4H-SiC [P63mc], Be on Si's site next to Mg on Si's site, on the hexagonal site of Si and the hexagonal site of Si, net spin 2 μB at charge 0 and 1 μB at charge -1, in a metastable form at charge -1 by HISS (remark: the spin is unsure; such barriers missed their lab check, and real ones can be far lower) -> classical capture barrier from the configuration-coordinate curves (hole capture at charge -1) 0.25 eV, Marcus capture barrier (hole capture at charge -1) 0.15 eV
β-gallium sesquioxide, Au dopant on a Ga site (Au_Ga), gallium site having 6 oxygen neighbours, mean distance 2.00 Å, excess of spin-up over spin-down worth 0 μB at charge 0 and 1 μB at charge -1 by DD-r²SCAN (remark: the host also self-traps holes; from an extrapolated curve; such barriers missed their lab check, and real ones can be far lower) -> classical capture barrier from the configuration-coordinate curves (hole capture at charge -1) 1.36 eV
diamond cubic Si [Fd-3m], C on Si's site next to interstitial Na, net spin 0 μB at charge +1 and 1 μB at charge 0 by r2SCAN meta-GGA (remark: a lower electronic state was found; one charge is never the lowest (negative U); the pair isn't bound at some charges; one vibration describes it poorly; such barriers missed their lab check, and real ones can be far lower) -> classical capture barrier from the configuration-coordinate curves (hole capture at charge 0) 0.12 eV